DFT results

| formula | space group | system | theory | remark | formation energy [eV] |
|---|---|---|---|---|---|
| PdMg2O4 | Imma | neutral missing Mg atom (v_Mg) (4-fold site), relative to the pure elements, supercell of 56 atoms | MACE-MPA-0 (machine-learned potential) | - | 6.65 |
| Ti2NbSi3C6 | P3m1 | neutral Nb antisite on the Si site (Nb_Si) (site 1 of 3), relative to the pure elements, supercell of 48 atoms | HSE06 | doubtful: it includes the strain energy of another functional's geometry | 0.62 |
| ZnGa2GeO6 | P-3m1 | neutral Ga-on-Zn antisite, 40-atom cell, from the pure elements | r2SCAN | - | -0.93 |
| Au8Pd4Ca | C2/m | neutral native Au interstitial (Au_i), relative to the pure elements, supercell of 26 atoms | SevenNet-l3i5 (machine-learned potential) | - | 1.26 |
| Ba2Ag3ZnAl4 | P-4m2 | neutral Ag-on-Al antisite (site 1 of 3), 40-atom cell, from the pure elements | HSE06 | doubtful: it includes the strain energy of another functional's geometry | 0.25 |
| Al2CuNiIr2Zr2 | P-4m2 | neutral Ir antisite on the Al site (Ir_Al), relative to the pure elements, supercell of 32 atoms | N12 | doubtful: it includes the strain energy of another functional's geometry | 1.33 |
| In7As6Sb | P1 | neutral In vacancy (site 1 of 7), 28-atom cell, from the pure elements | mBEEF | doubtful: it includes the strain energy of another functional's geometry | 3.44 |
| ordered Cd0.5Zn0.5Te | P-4m2 | neutral interstitial O atom (O_i), relative to the pure elements, supercell of 32 atoms | mBEEF | doubtful: it includes the strain energy of another functional's geometry | -0.71 |
| Ca6Zn5Sn | Immm | neutral C interstitial, 24-atom cell, from the pure elements | HSE06 | doubtful: it includes the strain energy of another functional's geometry | 1.30 |
| Ag2ZnSiTe4 | I-42m | neutral Zn-on-Si antisite, 32-atom cell, from the pure elements | PBEsol | - | -0.33 |
| Bi4ZnMgCa2 | I-4m2 | neutral missing Ca atom (v_Ca), relative to the pure elements, supercell of 32 atoms | r2SCAN | - | 2.65 |
| Pb7S5SeTe | Cm | neutral Se antisite on the S site (Se_S) (site 3 of 5), relative to the pure elements, supercell of 42 atoms | MS2 | doubtful: it includes the strain energy of another functional's geometry | -0.02 |
| CsLaCdTe3 | Cmcm | neutral Te vacancy (5-fold site), 36-atom cell, from the pure elements | N12 | - | 2.16 |
| In4Ga3P2As5 | R3m | neutral As vacancy (site 4 of 5), 42-atom cell, from the pure elements | r2SCAN | - | 2.50 |
| InGa2Al3P6 | P-4m2 | neutral Ga interstitial, 24-atom cell, from the pure elements | r2SCAN | - | 3.51 |
| TiCu2Al | P2/m | neutral Cu vacancy (next to 4 Al, 6 Cu and 2 Ti), 36-atom cell, from the pure elements | MACE-MPA-0 (machine-learned potential) | - | 0.98 |